Calculated properties

r2SCAN run on FeAlGe2 (P-3m1) (remark: the magnetic order is undecided) finished: net magnetic moment = 0.10 μB/atom
r2SCAN run on Pd2Se (Pnma) finished: volume = 16.6 Å³/atom
r²SCAN+U run on Fe12V5O26(PO4) (C2) finished: net magnetic moment = 0.00 μB/atom
r²SCAN+rVV10 run on TiRu2P3 (Pnma) finished: calculated band gap = 0.00 eV
HSE06 run on strontium aluminosilicate (P-4) finished: calculated least direct gap = 6.75 eV
r2SCAN run on Zr5NiPb3 (P63/mcm) finished: formation energy = -0.42 eV/atom
r2SCAN run on Tl2Ba2GeSe5 (P21) finished: net magnetic moment = 0.00 μB/atom
r2SCAN run on Ni9Sn (Cmmm) finished: density = 9.46 g/cm³, energy above competing phases = 38 meV/atom, cohesive energy = 4.53 eV/atom, states at Fermi level = 1.02 per eV per atom